Q: What does r2SCAN molecular dynamics give for the recoil ejection of HfF from the surface of HfO2(-111) (monoclinic, fluorinated, 18.3 F/nm²) (kick along the outward normal to the group HfF as a whole with ligands that it shared with its neighbours, which has 4 Hf-O, 3 Hf-F and 1 F-Hf bonds to the surface and whose Hf lies 2.72 Å below the highest atom, 1.31 nm² cell at 0 K, one trajectory after a recoil of 22.25 eV, the departing fragment being the kicked atoms with any ligands that hung on them, less any that have broken away) (remark: may be off, as the trajectory didn't conserve energy well)?
A: The rise of the departing fragment (at 247.39 fs) is 6.53 Å, the rise of the departing fragment (at 285.38 fs) is 7.02 Å, the rise of the departing fragment (at 327 fs) is 7.52 Å and the rise of the departing fragment (at 367.49 fs) is 8.03 Å.